{"compound": "α-cristobalite SiO2(101) surface with 4.9 single silanol groups per nm²", "system": "band of the O-H stretch of OH bonded to Hf and Si (one mode per cell) at the reacting site after the step Hf-O-H* + SiCl4 → Hf-O-SiCl3* + HCl (earlier: HfCl4 binds at O-H and loses Cl as HCl, then H2O replaces the grafted group's Cl with OH, releasing HCl (three times)), A_cell = 1.6 nm²", "method": "rev-vdW-DF2", "remark": "not checked against measurements; the product may have lower forms", "infrared intensity (per cell, field normal to the surface) [km/mol]": 10}
{"compound": "a-InGaZnO4 (cooling rate 3 K/ps)", "system": "Zn atom (bonded to 4 O; 3.79 Å from the defect) at an O vacancy holding one H (charge -1; as H on metal; the missing O was bonded to 3 Ga; nearest metals Ga at 1.9 Å, Ga at 2.4 Å, Ga at 2.5 Å, Ga at 2.7 Å and Zn at 3.4 Å)", "method": "HSE06 on r2SCAN geometries", "remark": "such values missed their lab check; a learned potential made the glass; it may ionize in a larger cell; metals trap two of the electrons, and in HSE06 such forms are almost never as stable as charge +1; the sign means little, as η is near 1", "quadrupole coupling C_Q of ⁶⁷Zn [MHz]": -14.0}